Calculated properties

r2SCAN+rVV10 predicts that a gain peak (mostly the symmetric Si-H stretch of SiH3 bonded to Ge) in the infrared difference spectrum (after less before, reacting groups only, field normal to the surface, 20 cm-1 line width) of the step SiH4(g) → SiH3* + H* (at the two atoms of one dimer (bare Si and bare Ge)) on otherwise hydrogen-saturated 2×1 silicon (001) surface (A_cell = 2.4 nm²) (remark: the product may have lower forms) has a harmonic wavenumber of 2201 cm-1.